Calculations on Mo₂TiZrO₁₀ in P-1, no. 2 with r2SCAN+rVV10 yield a magnetic moment per atom of 0.00 μB/atom.

With r2SCAN, we obtain for Zn₄Ni₅Si₂ in Immm, no. 71 a magnetic moment per atom of 0.00 μB/atom.

Calculations on Cu₃₁YCa₁₅SrO₆₄ in P1, no. 1 with r2SCAN+U yield a magnetic moment per atom of 0.00 μB/atom.

With r2SCANh, we obtain for Al₇In₈AuCu₁₆S₃₂ in P-4, no. 81 (remark: the magnetic order is undecided) a magnetic moment per atom of 0.03 μB/atom.

With r2SCAN, we obtain for MgCuSbO₄ in Imma, no. 74 a magnetic moment per atom of 0.00 μB/atom.

With r2SCAN, we obtain for Zr₆NaC₂ in P-3m1, no. 164 (remark: the magnetic order is undecided) a magnetic moment per atom of 0.05 μB/atom.

With r2SCAN+rVV10, we obtain for Bi₂W₁₀Ti₄KRb in P4mm, no. 99 a magnetic moment per atom of 0.00 μB/atom.

Calculations on MoTaSn₄Cd₆Ag₁₂Te₁₂Se₁₂ in C2, no. 5 with r2SCAN+rVV10 (remark: the magnetic order is undecided) yield a magnetic moment per atom of 0.02 μB/atom.